DFT results

According to DFT (r2SCAN), Ac₂Pt₃Si (P6/mmm) has a magnetic moment of 0.00 μB/atom. At the DFT (r2SCAN) level, Li₂SiF₆ (P3̄1m) shows a magnetic moment of 0.00 μB/atom. At the DFT (r2SCAN) level, Y2Fe3NiGe2Si2 (C2) shows a magnetic moment of 0.75 μB/atom. At the DFT (r2SCAN) level, CsCN (R3m) shows a magnetic moment of 0.00 μB/atom. According to r2SCAN+U+rVV10, Sr₂FeO₄ (Cmce) (remark: the magnetic order is undecided) has a magnetic moment of 0.57 μB/atom. According to DFT (r2SCAN), K₂AgZnF₆ (P4/mmm) (remark: the magnetic order is undecided) has a magnetic moment of 0.00 μB/atom. According to LAK, Li₆AlP₃ (Cm) has a magnetic moment of 0.00 μB/atom. At the DFT (r2SCAN) level, CdFeF₅ (C2/c) shows a magnetic moment of 0.00 μB/atom. At the DFT (r2SCAN) level, LaB₂ (P6/mmm) shows a magnetic moment of 0.00 μB/atom. At the HSEsol level, KAuS₂ (P2/c) shows a magnetic moment of 0.00 μB/atom. At the r2SCAN+rVV10 level, RbYMnTe₃ (Cmcm) shows a magnetic moment of 0.00 μB/atom. According to r2SCAN+rVV10, Hf₂SnO₂S₄ (P3̄m1) has a magnetic moment of 0.00 μB/atom. According to r2SCAN+rVV10, Na₂SrHgP₂ (Pmc2₁) has a magnetic moment of 0.00 μB/atom. At the r2SCAN+U level, RbCrZrF₇ (Cmcm) (remark: the magnetic order is undecided) shows a magnetic moment of 0.00 μB/atom. According to r2SCAN+U, Rb₂AgFeCl₆ (Fm3̄m) has a magnetic moment of 0.00 μB/atom. At the r2SCAN+U level, CrOsO₄ (P2₁2₁2) shows a magnetic moment of 0.00 μB/atom. According to r2SCAN+U, Bi₂CoFeO₆ (P1) has a magnetic moment of 0.20 μB/atom. At the DFT (PBE) level, cubic double perovskite Sr₂CrRuO₆ shows a magnetic moment of 0.00 μB/atom. According to DFT (r2SCAN), Ca3UO6 (P21/c) has a magnetic moment of 0.00 μB/atom. At the r2SCAN+rVV10 level, chalcopyrite CuFeS₂ shows a magnetic moment of 0.00 μB/atom. According to DFT (r2SCAN), Mn₂FeGeO₇(OH) (Pm) has a magnetic moment of 0.00 μB/atom. According to DFT (PBE), KLiMoO₄ (P6₃) has a magnetic moment of 0.00 μB/atom. At the r2SCAN+rVV10 level, KAlH4P4O14 (P-1) shows a magnetic moment of 0.00 μB/atom. According to DFT (r2SCAN), PbPdF6 (R-3) has a magnetic moment of 0.00 μB/atom.